With r2SCAN meta-GGA, we obtain for a freestanding (001) thin film (t = 5.38 nm) of ZrAl3 (I4/mmm) (D0₂₃-type film of 37 atomic planes, Al termination on both sides, surface cut 2.14 Å above the first Al/Zr plane beneath, T = 300 K, I ∥ [010], resolved by projection on atom-centred spheres) a relative contribution of atomic layer 19 from the top (aluminum) to the ballistic conductance of 1.3 %.
With r2SCAN meta-GGA, we obtain for a freestanding (112) thin film (t = 1.09 nm) of NbP (I41md) ([1-10] transport at 300 K, asymmetrically terminated film of 10 atomic planes, Nb-terminated top side decorated with ordered Cl adatoms at an areal density of 3.4 nm⁻², using atomic-sphere projection weights) (remark: magnetic here, unlike the bulk, perhaps spuriously; functionals differ widely on its moments) a G_ads/G_total (ballistic, adsorbed Cl) of 0.9 %, a relative contribution of atomic layer 1 from the top (niobium) to the ballistic conductance of 27.1 %, a relative contribution of atomic layer 2 from the top (phosphorus) to the ballistic conductance of 1.8 %, a relative contribution of atomic layer 3 from the top (niobium) to the ballistic conductance of 12.7 %, a relative contribution of atomic layer 4 from the top (phosphorus) to the ballistic conductance of 0.8 % and a relative contribution of atomic layer 5 from the top (niobium) to the ballistic conductance of 10.8 %.
Calculations on a freestanding (100) thin film (t = 0.72 nm) of Ta2Si (I4/mcm) (7 atomic planes, both outermost planes Si, [001] transport at 300 K, from projections onto atom-centered spheres) with r2SCAN meta-GGA yield a relative contribution of atomic layer 1 from the top (silicon) to the ballistic conductance of 6.1 %, a relative contribution of atomic layer 2 from the top (tantalum) to the ballistic conductance of 24.9 %, a relative contribution of atomic layer 3 from the top (tantalum) to the ballistic conductance of 18.0 % and a relative contribution of atomic layer 4 from the top (silicon) to the ballistic conductance of 2.1 %.
With r2SCAN meta-GGA, we obtain for a free-standing 1.11 nm thick (001) film of NiSi (Pnma) (16 atomic layers, both faces Si-terminated and cut 0.59 Å above the next Ni layer, with 5.9 O atoms/nm² adsorbed in an ordered layer on the top face, 300 K, current along [010], by projection on atomic spheres) a relative contribution of atomic layer 12 from the top (silicon) to the ballistic conductance of 2.3 %, a relative contribution of atomic layer 13 from the top (silicon) to the ballistic conductance of 2.6 %, a relative contribution of atomic layer 14 from the top (nickel) to the ballistic conductance of 10.7 %, a relative contribution of atomic layer 15 from the top (nickel) to the ballistic conductance of 14.8 % and a relative contribution of atomic layer 16 from the top (silicon) to the ballistic conductance of 5.0 %.
Calculations on a free-standing 0.76 nm thick (111) film of CoSi (P213) (12 atomic layers, unlike faces with the top one Co-terminated and cut 0.71 Å above the next Si layer, with 3 O atoms/nm² adsorbed in an ordered layer on the top face, 300 K, current along [10-1], by projection on atomic spheres) with r2SCAN meta-GGA (remark: magnetic here, unlike the bulk, perhaps spuriously; functionals differ widely on its moments; very sensitive to the Fermi level) yield a relative contribution of atomic layer 12 from the top (silicon) to the ballistic conductance of 3.2 %.
Calculations on a freestanding (110) thin film (t = 4.03 nm) of AlOs (Pm-3m) (decomposed using atomic-sphere projections, conduction along [001] at 300 K, film of 19 atomic planes) with r2SCAN meta-GGA yield a ballistic conductance projected onto layer 19 from the top (Al + Os), normalized to the total of 6.5 %.
Calculations on a free-standing 1.76 nm thick (100) film of TaN (Fm-3m) (8 atomic layers, 300 K, current along [011], by projection on atomic spheres) with r2SCAN meta-GGA yield a ballistic conductance projected onto layer 1 from the top (Ta + N), normalized to the total of 13.5 %, a ballistic conductance projected onto layer 2 from the top (Ta + N), normalized to the total of 14.1 %, a ballistic conductance projected onto layer 3 from the top (Ta + N), normalized to the total of 11.9 %, a ballistic conductance projected onto layer 4 from the top (Ta + N), normalized to the total of 10.5 %, a ballistic conductance projected onto layer 5 from the top (Ta + N), normalized to the total of 10.5 % and a ballistic conductance projected onto layer 6 from the top (Ta + N), normalized to the total of 11.9 %.